Simulation summary

Formula	Space group	System	Method	Average outward relaxation of the first-neighbor shell around the defect [Å]	Largest displacement of a host atom [Å]
Si4Ge3Sn	P3m1	neutral silicon vacancy (next to 1 Si and 3 Sn), 32-atom cell	GGA-PBEsol	-0.321	0.424